First-principles data

[DFT-r2SCAN] C54 TiSi₂ (131) twin boundary with Co substituting for Ti, solute coverage 1.37 nm⁻², axes a < b < c: nearest-neighbor Co-Si distance (shortest) = 2.35 Å, cobalt solute charge by Bader partitioning = -0.38 e, extra boundary-normal displacement of the grains compared with the clean boundary (positive = expansion) = 0.01 Å